Computed values

Crystal; Symmetry; Case; Method; Result
V3CAs; Cmcm; -; r²SCAN+SOC; density of states within about 0.2 eV of the Fermi energy 0.738 states/eV per atom
AlCaPt2Sn; P4/nmm; uniaxial strain ε = -1% along [110]; DFT-r2SCAN; "density of states within about 0.2 eV of the Fermi energy 0.528 states/eV per atom; strain energy per atom -0.076 meV/atom; uniaxial stress (tension positive) -0.156 GPa"